## SiO$_{2}$(101) surface in the α-cristobalite phase with a silanol number of 4.9 OH/nm² (single silanols), etch step (*CH2)SiF(CH3)2 + HF(g) → *CH3 + SiF2(CH3)2(g) (HF breaking the last Si-C back bond), 1.63 nm² cell
r²SCAN+rVV10 results
highest occupied orbital energy ε$_{HOMO}$ of the slab relative to E$_{vac}$ (post-step, any volatile product removed): -7.98 eV
vacuum-aligned lowest unoccupied level of the product slab, free of gaseous products: -1.35 eV
outward surface dipole change per cell from before to after the step, with any gas-phase product removed: -0.19 e Å